Sr3Ga2P4 (space group C2/c), temperature: 600, bands: hse06, carriers: electrons, doping: 19 / phonons at Γ and the response to a field (r2SCAN+U) / zero-frequency dielectric constant ε(0) given to AMSET 16.4 / effective polar-mode energy E_po 30 meV
ZnSc2O2 (space group I4/mmm) / r²SCAN / enthalpy of formation -2.48 eV/atom
Y5SiS4 (space group I4/m) / r²SCAN / phonon-limited resistivity at room temperature along the most conductive direction (r2SCAN) 18.03 μΩ cm
BaCu2SiS4 (space group I222), (011) surface / r²SCAN (remark: perhaps lowered by a distortion) / surface energy γ 0.41 J/m^2